Simulation summary

bare Ru(0001), reaction Ru(dmbd)(CO)3 → Ru(dmbd)(CO)2* + CO* (Ru(dmbd)(CO)3 = tricarbonyl(2,3-dimethylbutadiene)ruthenium) at a full inhibitor layer of pyridine (bound by pyridine → pyridine*; 2.5 per nm²), 1.57 nm² cell, gas at 10 Pa by transition-state theory on optB88-vdW//r2SCAN+rVV10 (remark: not checked against measurements; from a constrained structure, not a true saddle; other bonds change too; the inhibitors move aside, over an unknown barrier; the rate leaves out the wait in a deeper state, so may be far too fast; the top may be a constrained point on the way into the layer; with estimated vibrations) -> log10 of the net rate per site in s⁻¹, ignoring competing reactions (150 °C) -11.0, log10 of the net rate per site in s⁻¹, ignoring competing reactions (250 °C) -9.4, log10 of the net rate per site in s⁻¹, ignoring competing reactions (350 °C) -8.3
methylated amorphous SiO2 with 2.8 × 10¹⁴ Si-CH3/cm² and 1.4 × 10¹⁴ OH/cm² (SiOCH model), reaction O-H* + MoO2Cl2 → O-MoO2Cl* + HCl at a full inhibitor layer of acetic acid (bound by AcOH + OH* → C2H3O2* + H2O; 0.7 per nm²), 1.45 nm² surface unit cell, gas-phase pressure of 10 Pa by transition-state theory on r2SCAN+rVV10 (remark: not checked against measurements; one patch of a glass that a learned potential made; the slab may have a lower form; with estimated vibrations) -> log10 of the net rate per site in s⁻¹, ignoring competing reactions (250 °C) -6.1, log10 of the net rate per site in s⁻¹, ignoring competing reactions (400 °C) -4.8, log10 of the net rate per site in s⁻¹, ignoring competing reactions (550 °C) -3.9